We ran r2SCAN and r2SCAN+rVV10 on MgInGaSe4 (I-4, #82) and found that its largest linear electro-optic coefficient is 3.90 pm/V, its maximum n³r is 58.0 pm/V and its highest n³r normalized by the relative permittivity in the field direction is 6.41 pm/V. When AgAlSiO4 (I-4) is calculated with r2SCAN meta-GGA, the largest linear electro-optic coefficient is 2.11 pm/V, the maximum n³r is 10.1 pm/V and the highest n³r normalized by the relative permittivity in the field direction is 1.49 pm/V.